ordered Rb₂S₀.₅Se₀.₅ in P4/mmm; PBEsol; mean atomic volume 39.8 Å^3/atom
NiZrO3 in R-3, +0.5% biaxial strain in the (10-10) plane; PBEsol; mean atomic volume 11.2 Å^3/atom
Cu₂CdSnSSe₃ in Cm; MACE-MPA-0 (machine-learned potential); mean atomic volume 24.4 Å^3/atom
ordered Hf₀.₅Ti₀.₅Au in P4mm, under 7.5 GPa; LDA; mean atomic volume 16.5 Å^3/atom
Li6AsSb in P-6m2; LDA; mean atomic volume 16.9 Å^3/atom
ordered W₁.₅Mo₀.₅Ru in Cmmm; PBEsol; mean atomic volume 15.0 Å^3/atom
Hf₂ZrN in Cmmm; HISS; mean atomic volume 17.7 Å^3/atom
Pb4HgS5 in R-3m; PET-MAD-S 1.6 (machine-learned potential); mean atomic volume 25.6 Å^3/atom